{"formula": "ScInW2N6", "sg": "Pm", "xc": "PBEsol", "average distance from Sc to its 6 nearest neighbors [Å]": 2.235, "average distance from In to its 6 nearest neighbors [Å]": 2.300}